First-principles data

When a film of orthorhombic Ca<sub>2</sub>Si (011) on cubic CdSe (110) is calculated with r2SCAN+rVV10 with HSE06 band edges, the valence offset (film less substrate) is 1.64 eV and the conduction offset (film less substrate) is 0.93 eV. When Au (111) bonded to ZnO (10−10) (wurtzite structure) is calculated with r2SCAN+rVV10, the spacing is 2.33 Å. We ran r2SCAN with HSE06 band edges on HfRh<sub>3</sub>/O-terminated diamond (100) (remark: this method failed its lab check) and found that its electron barrier is 3.28 eV and its hole barrier is 2.02 eV. When Pnma PtGe(001) on P4/nmm SrTiN2(001) is calculated with r2SCAN+rVV10 (remark: this method failed a lab check: work of separation), the work of separation is 1.56 J/m². We ran r2SCAN+rVV10 with HSE06 band edges on monolayer WSSe (S side down) on Ir(110) (remark: this method failed a lab check: a barrier's change between two contacts, against spectra) and found that its electron barrier is 0.784 eV and its hole barrier is 1.146 eV. When cubic BeS (110) on fluorite CaF<sub>2</sub> (111) is calculated with r2SCAN+rVV10, the work of separation is 0.91 J/m², the shortest distance across is 1.54 Å and the interface dipole is 2.00 eV. We ran r2SCAN with HSE06 band edges on PdTe/Ge (100) (remark: this method failed its lab check) and found that its electron barrier is 0.65 eV and its hole barrier is 0.00 eV. We ran r2SCAN+rVV10 with HSE06 band edges on I41/amd BaCu2O2(100) on I4/m Ba2CaWO6(101) and found that its valence offset (film less substrate) is 1.47 eV and its conduction offset (film less substrate) is -0.19 eV. We ran HSE06 with r2SCAN's spin-orbit shift on WSSe on PtSSe and found that its calculated lower sheet's gap is 2.111 eV and its calculated upper sheet's gap is 1.904 eV. We ran r2SCAN+rVV10 on tetragonal Ni<sub>3</sub>P (110) on monoclinic In<sub>2</sub>Ge<sub>2</sub>O<sub>7</sub> (110) (remark: this method failed a lab check: work of separation) and found that its work of separation is 1.31 J/m². When Fe3Pt on GaN(000-1) is calculated with DFT (r2SCAN), the interface energy is 1.63 J/m². When MoSi<sub>2</sub>(001)/Si(110) interface with Sb substituted for Si (1.59×10¹⁴/cm²) is calculated with hybrid DFT (HSE06) (remark: the contact is strongly strained; an idealized interface; the same calculation in r2SCAN failed its lab check), the energy relative to the main interface site (in place of Si, in the interior of Si) is 1.10 eV, the energy relative to the main interface site (in place of Si, in the second atomic layer of Si) is 0.18 eV, the energy relative to the main interface site (in place of Si, in the first atomic layer of Si) is 0.00 eV and the energy relative to the main interface site (in place of Si, in the interior of MoSi2) is 1.75 eV. When trigonal SrMg<sub>2</sub>N<sub>2</sub> (0001) on hexagonal Sc<sub>2</sub>O<sub>2</sub>S (0001) is calculated with r2SCAN+rVV10, the work of separation is 1.78 J/m², the shortest distance across is 1.98 Å and the interface dipole is -0.97 eV. We ran r2SCAN+rVV10 with HSE06 band edges on monolayer TiS3 on TiS2 (remark: this method failed a lab check: a barrier's change between two contacts, against spectra) and found that its electron barrier is 0.888 eV and its hole barrier is 0.227 eV. When SrZrO3/La0.5Bi0.5InO3 on KTaO3(001) is calculated with a dielectric-dependent hybrid + SOC, the hole barrier from the first layer into the second is -1.286 eV, the calculated first layer's gap is 5.897 eV and the calculated second layer's gap is 4.017 eV. We ran r2SCAN with HSE06 band edges on Ru<sub>2</sub>Si/InAs (100) (remark: this method failed a lab check: a barrier's change between two contacts on one III–V crystal; this method failed a lab check: a barrier's change between two nitrides or other such compounds on Si or Ge) and found that its electron barrier is -0.53 eV and its hole barrier is 0.78 eV. When cubic BaF<sub>2</sub> (111) on cubic CoSi<sub>2</sub> (111) is calculated with r2SCAN+rVV10 (remark: an idealized interface; this method failed its lab check), the inverse interface capacitance with relaxed ions is 0.0 m²/F and the added equivalent oxide thickness with relaxed ions is 0.0 Å. When Cccm SrGa2Te4(010) on P-3m1 HfSe2(0001) is calculated with r2SCAN+rVV10 with HSE06 band edges, the valence offset (film less substrate) is 0.75 eV and the conduction offset (film less substrate) is 0.60 eV. When YS/ZnO (0001) is calculated with r2SCAN with HSE06 band edges (remark: this method failed its lab check), the electron barrier is -0.89 eV and the hole barrier is 3.39 eV. We ran r2SCAN+rVV10 on perovskite YScO<sub>3</sub> (001) on hexagonal WC (10-11) (remark: this method missed its lab check) and found that its static permittivity of the film along the normal is 23.9. We ran r2SCAN+rVV10 with HSE06 band edges on a film of hexagonal ZnS (10-10) [4H polytype] on cubic AlAs (110) and found that its valence offset (film less substrate) is -0.65 eV and its conduction offset (film less substrate) is 0.81 eV. When tetragonal TiAl (001) on tetragonal Cu<sub>2</sub>HgSiTe<sub>4</sub> (001) is calculated with r2SCAN+rVV10, the shortest distance across is 2.51 Å and the interface dipole is 0.30 eV. When ferroelectric orthorhombic HfO<sub>2</sub> (110) on fcc Pd (111) is calculated with r2SCAN+rVV10 (remark: this method missed its lab check), the static permittivity of the film along the normal is 20.8. We ran r2SCAN+rVV10 on I-42d MgSiAs2(001) on C2/m AlNbO4(001) and found that its work of separation is 0.56 J/m², its shortest distance across is 2.02 Å and its interface dipole is 0.29 eV.